{"formula": "SiGe (F-43m) with V on 3.12% of the Ge sites (7.3×10²⁰ cm⁻³)", "case": "ordered alloy, periodic array of neutral dopants, at the undoped r2SCAN lattice, no spin-orbit coupling", "xc": "LAK on r2SCAN geometries", "remark": "not checked against measurements", "mean energy of the lowest minority-spin V d level in the conduction band (above the valence band edge) [eV]": 2.16, "bottom of the lowest minority-spin V d level in the conduction band (above the valence band edge) [eV]": 1.66, "top of the lowest minority-spin V d level in the conduction band (above the valence band edge) [eV]": 2.76, "filling of the lowest minority-spin V d level in the conduction band [%]": 0.0, "share on V of the lowest minority-spin V d level in the conduction band [%]": 37}